formula & case & functional & mean bond length from In to the ligand's phosphoryl O [Å] & mean bond length from In to hydroxide [Å] & mean bond length from In to water [Å] & number of hydrogen bonds donated to the outer waters & number of hydrogen bonds accepted from the outer waters \\
\hline
aqueous [In(C2H5O7P2)(OH)(H2O)3]⁻ & octahedral, singlet, ligand bound by 2 phosphoryl O, protonated at alcohol O and phosphoryl O; ligand, in any protonation state: 1-hydroxyethane-1,1-diphosphonate & B3LYP-D4/C-PCM with 12 explicit outer waters & 2.179 & 2.106 & 2.240 & 5 & 8 \\